| Compound | System | Method | Remark | Result |
|---|---|---|---|---|
| F-covered Mo(110) (0.9 F atoms per nm² on the terrace) | etch step *MoF2 + *F → MoF3(g) (the Mo is an adatom, and takes F from the terrace), 1.12 nm² slab cell | rev-vdW-DF2//r2SCAN+rVV10 | not checked against measurements; the open-shell product is less sure | energy of reaction with the products at infinite separation 4.72 eV; product desorption energy, starting from its lowest-energy adsorption mode found 4.28 eV |
| cyclo[C(CH2CH3)CCHCHCH]* + O* → cyclo[C(CHCH3)CCHCHCH]* + OH* on Ru(10-15) | - | r2SCAN+rVV10//rev-vdW-DF2 | not checked against measurements | energy of reaction with all species adsorbed separately 0.08 eV |